Compound, Space group, Method, EFG V_zz (Pb) [×10²¹ V/m²], η of the EFG at Pb, EFG V_zz (Bi) [×10²¹ V/m²], η of the EFG at Bi, Magnitude of C_Q(Bi) [MHz], Highest nuclear quadrupole resonance frequency of bismuth [MHz]
Pb2BiAuTe2S3, Pmmn, r2SCAN+rVV10, -18.3, 0.05, -32.3, 0.01, 329, 54.9